Simulation summary

Crystal & Symmetry & System & Theory & Remark & ΔE$_f$ [eV] \\
\hline
tetratantalum hafnium pentacarbide (HfTa$_4$C$_5$) & C2/m & neutral vacancy on the carbon sublattice ($\mathrm{V_{C}}$) (next to 6 Ta), 30-atom cell, from the pure elements & GGA-PBE & doubtful: it includes the strain energy of another functional's geometry & 0.76 \\
ordered LiTa$_{0.5}$Nb$_{0.5}$O$_3$ & R3 & neutral antisite niobium on the lithium sublattice ($\mathrm{Nb_{Li}}$) (site 2 of 2), 40-atom cell, from the pure elements & GGA-PBEsol & - & 2.79 \\
rhombohedral YLuSe2F2 & R-3m & neutral lutetium monovacancy (VLu), 24-atom supercell, elemental reference states & GGA-PBE & doubtful & 7.67 \\
YScCo4B4 & P4/mmm & neutral Y-on-Co antisite, 40-atom cell, from the pure elements & RPBE & doubtful: it includes the strain energy of another functional's geometry & 5.45 \\